{"formula": "In-adatom-stabilized clean InN(0001)-(2×2) surface", "case": "neutral B atom on In's site, 1.30 nm² cell", "xc": "rev-vdW-DF2//r²SCAN+rVV10", "remark": "r2SCAN+rVV10 missed its lab check", "segregation energy from the fifth atomic layer to a threefold top-layer site (negative if favourable) [eV]": -1.51}